Calculated properties

gaseous WOCl4(PMe3)⁻, doublet, anion of: tetrachlorooxo(trimethylphosphine)tungsten; ωB97X-D3(BJ); W-O distance: 1.692 Å; shortest W-Cl distance (center to ligand): 2.361 Å; longest W-Cl distance (center to ligand): 2.526 Å; W-P distance: 2.508 Å; smallest Cl-W-Cl angle: 85 degrees; largest Cl-W-Cl angle: 171 degrees
HCN(ads) → CH(ads) + N(ads) on CoSi(100) with mixed Co/Si termination; r2SCAN+rVV10//rev-vdW-DF2 (remark: not checked against measurements; the energy of spin polarization is rev-vdW-DF2's; the slab's lower magnetic state isn't used); reaction energy (each species adsorbed separately): -0.09 eV
gaseous Ga(CF3)3, name: tris(trifluoromethyl)gallium; r2SCAN-D4//ωB97X-D3(BJ) (remark: not checked against measurements); adiabatic ionization energy: 9.98 eV; vertical electron affinity: 1.51 eV; adiabatic electron affinity: 2.35 eV; anion vertical detachment energy: 3.37 eV
the gas-phase dissociation PtCl3⁻ → PtCl2 + Cl⁻; ωB97M-V//ωB97X-D3(BJ) (remark: not checked against measurements); dissociation energy at 0 K: 2.52 eV
a-InGaZnO4, O atom (bonded to 2 In and 1 Ga; to 3 In and 1 Ga without the defect; 3.47 Å from the defect) at interstitial H (charge -1; as a hydroxyl; nearest metals Ga at 2.4 Å, Ga at 2.6 Å, Zn at 2.9 Å, In at 2.9 Å and Zn at 3.0 Å); DFT-r2SCAN (remark: not checked against measurements; a learned potential made the glass; it may ionize in a larger cell; metals trap two of the electrons, and in HSE06 such forms are almost never as stable as charge +1; includes a lasting rearrangement of the glass; without the cell's charged background, about 0.2 eV higher per unit of positive charge; with the core hole its sign may differ); initial-state O 1s binding-energy shift (relative to its element's mean in the defect-free film): -0.01 eV; initial-state O 1s binding-energy shift (relative to the same atom without the defect): -0.70 eV
4H-SiC(0001), with one H on each top Si atom, reaction Si-H* + SiMe3(NMe2) → Si-SiMe3* + HNMe2 (SiMe3(NMe2) = (dimethylamino)trimethylsilane), 0.98 nm² cell; r2SCAN+rVV10 (remark: on the hexagonally stacked one of this polytype's two terraces); length of the new Si-Si bond in the product: 2.49 Å
Si(100)-2×1:H, with a single H on every dimer atom, reaction HfCp(OMe)3 → Hf(C5H5)(OMe)2* + OMe* (opening one of the surface's Si-Si bonds; HfCp(OMe)3 = (cyclopentadienyl)trimethoxohafnium), surface cell area 1.18 nm²; ωB97M-V//r2SCAN+rVV10 (remark: r2SCAN+rVV10 missed its lab check on barriers; a lower path may exist); activation barrier (from the adsorbed state): 2.00 eV; transition-state energy (relative to the separated reactants): 1.33 eV
wurtzite GaN (space group P63mc), Na on Ga's site, charge 0, spin 1, about Cs symmetry, nucleus: Ga with 4 N at 1.87 to 1.98 Å, 3.96 Å from the atom with the most spin; PBEsol on HSE06 geometries; quadrupole coupling eQVzz/h of ⁶⁹Ga: -16.8 MHz; net spin on the atom (in its Voronoi cell): -0.001 electrons
AlN (amorphous), reaction Al-N + H2O → Al-OH + H-N of one molecule with one Al-N bond, lowest-lying among such bonds considered; r2SCAN+rVV10 (remark: this method missed its lab check on reaction energies; a learned potential made the glass; the search is unsure in glasses with a metal; the attacked bond doesn't fully break); reaction energy (from the free gas and the empty glass, negative if favourable): -2.32 eV
reaction between an adsorbed hydrogen atom and adsorbed Ta(CH3CH(CH2)CH3)F4 yielding surface-bound TaF4 and CH3CH(CH3)CH3 on the aluminum-terminated Al3Ta(110) surface; optB88-vdW//rev-vdW-DF2 (remark: this method puts whole depositions too far uphill); reaction energy (each species adsorbed separately): -0.72 eV
the gas-phase silylation Cu(iPr-amd) + SiH4 → Cu(SiH3) + HiPr-amd, HiPr-amd: N,N'-diisopropylacetamidine, iPr-amd: N,N'-diisopropylacetamidinate; ωB97M-V//ωB97X-D3(BJ) (remark: not checked against measurements); reaction enthalpy at 298 K: -6.0 kJ/mol; Gibbs energy of reaction at 100 °C and 1 bar: -15.8 kJ/mol; Gibbs energy of reaction at 200 °C and 1 bar: -18.8 kJ/mol; Gibbs energy of reaction at 300 °C and 1 bar: -22.0 kJ/mol; Gibbs energy of reaction at 400 °C and 1 bar: -25.1 kJ/mol
free-standing (111) slab of nonpolar orthorhombic (Pbcn) Hf0.5Zr0.5O2 with 5 cation layers, orientation given for a 4.9 Å × 5.7 Å × 5.2 Å cell, alternating hafnium and zirconium planes, biaxial strain ε = +3%, bare surfaces; r2SCAN+rVV10 (remark: not checked against measurements; it may have no barrier to the lower form; only metastable); spacing between cation layers 1 and 2 (counted from the polarization's positive face): 2.969 Å; spacing between cation layers 2 and 3 (counted from the polarization's positive face): 2.966 Å; spacing between cation layers 3 and 4 (counted from the polarization's positive face): 2.971 Å; spacing between cation layers 4 and 5 (counted from the polarization's positive face): 2.968 Å
amorphous carbon-doped silicon oxide (SiCOH) with a methyl/Si molar ratio of one third (represented by Si30C10O55H30), reaction Si-CH3 + HCl → Si-Cl + CH4 of one molecule with one Si-CH3 bond, TS structure, single representative site, starting from Si-C length 1.83 Å, attacked Si coordination 3 O + 1 C, leaving C coordination 3 H + 1 Si, angles at C of 109, 111 and 112 deg to the bond; r2SCAN+rVV10 (remark: the glass is a bond-switching model); Bader charge of the attacked Si: 3.17 e; Bader charge of the leaving C: -0.46 e; Bader charge of the molecule's Cl: -0.69 e; Bader charge of the transferred H: 0.10 e
the reaction Al(CH3)* + H* → Al* + CH4* on Mo(321); harmonic transition-state theory on rev-vdW-DF2 (remark: this method missed its lab check on barriers; a lower path, on which other bonds change too, may exist); log10 of the forward rate constant in s⁻¹ (200 °C, per site at unit coverages): -5.7; log10 of the forward rate constant in s⁻¹ (300 °C, per site at unit coverages): -2.2; log10 of the forward rate constant in s⁻¹ (400 °C, per site at unit coverages): 0.2; log10 of the backward rate constant in s⁻¹ (300 °C, per site at unit coverages): 1.0
splitting of molecularly adsorbed H2 into 2 H adatoms on Ni/Si-terminated NiSi(111); optB88-vdW//rev-vdW-DF2 (remark: the same calculation in rev-vdW-DF2 missed its lab check); activation barrier from the adsorbed reactant: 0.25 eV; energy of the transition state relative to the gas-phase reactant: 0.17 eV
gaseous MoO2S, name: dioxosulfidomolybdenum; CCSD(T)//ωB97X-D3(BJ) (remark: not checked against measurements); vertical ionization energy: 9.82 eV; adiabatic ionization energy: 9.55 eV; vertical electron affinity: 3.04 eV; adiabatic electron affinity: 3.38 eV; anion vertical detachment energy: 3.64 eV
pristine RuAl (110) facet, C atom (in C5H5Mg; bonded to H, 2 C and Mg; one of 5 alike) of reacted MgCp2 (split into C5H5Mg (on Al and Ru) and C5H5 (on Ru)), areal coverage of 1.00 per square nanometer; PBEsol ΔSCF on r2SCAN+rVV10 geometries (remark: not checked against measurements; other products may be lower; a charge-transfer final state, so the main line may lie higher); core-level C 1s binding-energy shift (relative to C bonded to H, 2 C and Mg in gaseous MgCp2, after adding the adsorbate-free surface's work function): -0.98 eV
ZrSe2/Ga2Se3 heterobilayer with polar α-In2Se3-type Ga2Se3, commensurate 1×1/1×1 heterobilayer, strain applied to the polar layer, whose dipole points at ZrSe2 on its 4-fold coordinated face; rev-vdW-DF2 (remark: not checked against measurements; rough, as the gap is nearly or fully closed); interlayer binding energy: 19.17 meV/Å²; interlayer spacing between the facing atomic planes: 3.040 Å
In3Pd5 (space group Pbam, No. 55), r²SCAN meta-GGA geometry, axes labelled b, a, c from longest to shortest; r2SCAN+SOC + Boltzmann transport with a constant relaxation time (remark: the same calculation in r2SCAN missed its lab check on Hall coefficients for a constant mean free path; the mean Hall coefficient's sign depends on the scattering that is assumed); ordinary weak-field Hall coefficient at 295 K (negative if electron-like) (field along a): 0.206 ×10⁻¹⁰ m³/C; ordinary weak-field Hall coefficient at 295 K (negative if electron-like) (field along b): -0.357 ×10⁻¹⁰ m³/C; ordinary weak-field Hall coefficient at 295 K (negative if electron-like) (field along c): 1.21 ×10⁻¹⁰ m³/C; ordinary weak-field Hall coefficient at 295 K (negative if electron-like) (averaged over directions): 0.354 ×10⁻¹⁰ m³/C
free pair of neutral argon and niobium atoms, energies in the center-of-mass system, collision at zero impact parameter, lowest state found; scalar-relativistic CCSD(T) (remark: not checked against measurements); distance of closest approach (at 1 eV): 2.181 Å; distance of closest approach (at 3 eV): 1.953 Å; distance of closest approach (at 10 eV): 1.665 Å; distance of closest approach (at 30 eV): 1.374 Å; distance of closest approach (at 100 eV): 1.063 Å; distance of closest approach (at 300 eV): 0.809 Å
tungsten silicide (WSi2) (space group I4/mmm, No. 139), antisite Si on the W sublattice (Si_W); RPBE + dilute-defect thermodynamics (remark: not checked against measurements); effective formation energy at low temperature (stoichiometric crystal): 3.66 eV
bixbyite diindium trioxide (space group Ia-3, No. 206), Cl interstitial (Cl_i); r2SCAN with HSE06 band edges (remark: a lower state may be missing; a charge may not be stable; the host's gap may be too narrow); transition level above valence band (+1/0): 1.74 eV; transition level below conduction band (+1/0): 0.87 eV; transition level above valence band (0/-1): 1.84 eV; transition level below conduction band (0/-1): 0.77 eV
BeTa2 (space group I4/mcm, No. 140), cell and coordinates from the r²SCAN meta-GGA; r2SCAN + Boltzmann transport with a constant mean free path (remark: this method missed its lab check); apparent carrier density from the size of the mean Hall coefficient at 295 K: 2.19 ×10²² cm⁻³; Hall mobility at 295 K per nm of mean free path: 2.41 cm²/(V s)
a-SiO2 slab with 4.1 surface OH per nm², bis(acetylacetonato)dicarbonylruthenium adsorbed on a full inhibitor layer of bis(dimethylamino)dimethylsilane (bound by SiMe2(NMe2)2 + H* → SiC4H12N* + C2H7N; 2.1 per nm²), less one molecule per cell,, at a gas pressure of 10 Pa, in a 1.45 nm² simulation cell; transition-state theory on HSE06-D3(BJ)//r2SCAN+rVV10 (remark: not checked against measurements; one patch of a glass that a learned potential made; the reference layer relaxed to a lower form; the slab has a lower form; with estimated vibrations); log10 of the equilibrium fractional coverage by the intact molecule, ignoring reactions (250 °C): -4.3
gas-phase dissociation Rh(NMe2)3 → Rh(NMe2)2 + NMe2; B2GP-PLYP-D3(BJ)//ωB97X-D3(BJ) (remark: not checked against measurements); bond dissociation energy at 0 K: 2.74 eV
gaseous TiF3(NH3)⁻, in loosely held pieces, anion of: amminetrifluorotitanium; ωB97M-V//ωB97X-D3(BJ) (remark: a ground state's spin is unsure; spin-contaminated); ground-state spin multiplicity: 1
an O vacancy holding two H in amorphous In-Ga oxide (In:Ga = 1:5), mean over sites; DD-PBE0 (remark: a learned potential made the glass; not checked against measurements); transition level below conduction band (+2/0): 0.47 eV; transition level below conduction band (+2/0, after any downhill hop at each charge): 0.49 eV
zinc telluride (ZnTe) (space group F-43m, No. 216), Al interstitial (Al_i); DFT-HSE06 (remark: this charge state isn't settled); distance from the Al atom to its nearest neighbour, Zn (charge -1): 2.50 Å
zircon (ZrSiO4), H–H defect pair (H_i–H_i), lowest formation energy configuration for each q; DFT-HSE06 (remark: not checked against measurements); lowest principal value of the elastic dipole (positive if it expands the crystal) (charge 0): 1.0 eV; middle principal value of the elastic dipole (positive if it expands the crystal) (charge 0): 3.1 eV; highest principal value of the elastic dipole (positive if it expands the crystal) (charge 0): 9.1 eV
H-covered Ge(110) with one adatom bound to each topmost Ge, etch step (*Ge)(*GeH)2GeH + MeOH(g) → (*Ge)(*GeH)2Ge(OCH3) + H2(g) (MeOH replacing H), cell area 1.36 nm²; RPBE//r2SCAN+rVV10 (remark: not checked against measurements); adsorption energy before reaction (negative if bound): 0.08 eV; reaction energy (from the separated reactants to the separated products): 0.14 eV; reaction energy (from the separated reactants to the adsorbed products, before desorption): 0.16 eV; desorption energy of the gaseous product: -0.02 eV
Ir(111) with one fcc-bound O atom per four top-layer Ir atoms (2×2 periodicity), surface Ir atom (bonded to 9 Ir, and to Se of the adsorbate; 1.2 Å below the adsorbate-free surface's top heavy atom) beside intact adsorbed H2Se, areal coverage of 0.98 per square nanometer; RPBE ΔSCF on r2SCAN+rVV10 geometries (remark: its lab check passed, but had no case like this); core-level Ir 4f7/2 binding energy (from the Fermi level, calibrated to one measured line): 60.48 eV; core-level Ir 4f7/2 binding-energy shift (relative to the substrate's own line): -0.33 eV
otherwise clean InP(001)-2×4 with mixed dimers, reaction H2(g) + CH3* → H* + CH4(g) (exchange with a surface group; the molecule's H atom bonds to the surface group's C atom, and the rest of the molecule stays on the surface) at a surface In atom, a neighbouring P bears H, 2.77 nm² cell; transition-state theory on rev-vdW-DF2//r2SCAN+rVV10 (remark: not checked against measurements); log10 of the rate of crossing the barrier in s⁻¹ (from the gas at 1 Torr, per free site, 400 °C): -9.2; log10 of the rate of crossing the barrier in s⁻¹ (from the gas at 1 Torr, per free site, 550 °C): -6.8; log10 of the rate of crossing the barrier in s⁻¹ (from the gas at 1 Torr, per free site, 700 °C): -5.1